Calculated properties

Task: estimate the HSE06 result for Zn substituting for Pt in Y2Pt (Pnma) (1 in 8).
Answer: substitution energy 2.46 eV

Task: estimate the PBEsol result for perovskite MnRbF3 (remark: not the ground state).
Answer: maximum atom-resolved spin moment 4.565 μ_B, MAE per atom (> 0 for easy axis) 0.000 meV/atom, magneto-crystalline anisotropy energy (MAE) per volume (positive values favour an easy axis) 0.000 MJ/m³ and μ_orb of the most magnetic element 0.000 μ_B

Task: estimate the HSE06 result for the (101) surface plane of tetragonal PtTl2Cl4Br2 (#139) (17.1 Å film).
Answer: surface energy γ 0.04 J/m2

Q: What does mTASK give for the point defect Sn_Sb in rhombohedral SrBaSbI (#160) (1 in 7)?
A: The net spin magnetic moment per cell is 0.982 μ_B and the maximum atom-resolved spin moment is 0.314 μ_B.

Task: estimate the HSE06 result for a slab model of the (001) surface of Ni2PtCo2 (about 8 Å thick ({110} on the underlying tetragonal axes), with Fe for the outermost Co).
Answer: average DOS within approximately ±0.2 eV of the Fermi level 0.217 states/eV per atom, DOS spin polarization near E_F 5.93 % and maximum atom-resolved spin moment 3.464 μ_B

Q: What does LDA give for trigonal IrSF (#156)?
A: The directionally averaged hole effective mass (harmonic mean) is 1.014 mₑ.

Task: estimate the r²SCAN result for the (110) surface plane of cubic Pt2ScY (#225) (9.5 Å film).
Answer: average DOS within approximately ±0.2 eV of the Fermi level 0.565 states/eV per atom

Q: What does PBEsol give for the (110) surface of Mn2FeGa (Fm-3m) (4.1 Å film)?
A: The magnetic moment per atom is 2.13 μB per atom.

Q: What does r²SCAN give for the (100) surface plane of tetragonal Y2MgSe3 (#139) (7.9 Å film)?
A: The work function φ is 3.13 eV.

Task: estimate the r²SCAN result for the point defect Ti_Zr in tetragonal AuZr2Ge2 (#127) (1 in 12).
Answer: substitution energy 0.69 eV

Q: What does optPBE-vdW give for tetragonal ScY2Mg (#123)?
A: The volume is 28.1 Å³ per atom.

Task: estimate the r²SCAN result for half-Heusler PbPtHf (#216).
Answer: E_f -0.80 eV/atom

Q: What does HISS give for the (110) surface plane of tetragonal MgSO4 (#141) (7.0 Å film) (remark: doubtful: it includes the strain energy of another functional's geometry)?
A: The surface energy γ is 0.46 J/m2.

Task: estimate the BEEF-vdW result for the (001) surface plane of monoclinic ZnSb2 (#14) (12.9 Å film).
Answer: electron affinity (EA) 4.28 eV

Q: What does PET-OMAD-S (machine-learned potential) give for Ta2W3Al6 (Amm2)?
A: The E_f is -0.04 eV/atom.

Task: estimate the HSE12s result for the (100) surface plane of orthorhombic Al2InNP2 (#44) (9.4 Å film).
Answer: E_vac − E_VBM 6.01 eV

Q: What does PBEsol give for the neutral point defect Sc_Bi in hexagonal Bi3Ga3Sc10 (#189) (32-atom cell, from the pure elements)?
A: The formation enthalpy is 2.99 eV.

Q: What does r2SCAN+D3(BJ)-ATM give for the (100) surface plane of orthorhombic CuLuO3 (#62) (12.2 Å film)?
A: The E_vac − E_VBM is 6.22 eV.

Q: What does MGGAC give for the (11-20) surface plane of MAX-phase GaTi2C (7.6 Å film)?
A: The average DOS within approximately ±0.2 eV of the Fermi level is 0.693 states/eV per atom.

Q: What does LDA give for the (11-20) surface plane of rhombohedral Ga2NAs (#160) (7.2 Å film)?
A: The electron affinity (EA) is 4.64 eV.

Task: estimate the PBEsol result for the (110) surface plane of orthorhombic CuScSrTe3 (#63) (8.0 Å film).
Answer: electron affinity (EA) 3.54 eV

Q: What does HSE06 give for SnGeO3 (P21/c)?
A: The conduction-band effective mass is 0.57 mₑ.

Task: estimate the MACE-MPA-0 (machine-learned potential) result for the neutral point defect O_i in rhombohedral Nb5ZrN6 (#155) (48-atom cell, from the pure elements).
Answer: formation enthalpy 1.03 eV

Task: estimate the r²SCAN result for tetragonal ZrHfCSi (#123).
Answer: average DOS within approximately ±0.2 eV of the Fermi level 0.151 states/eV per atom and ⟨v_F⟩ 4.883 10⁵ m/s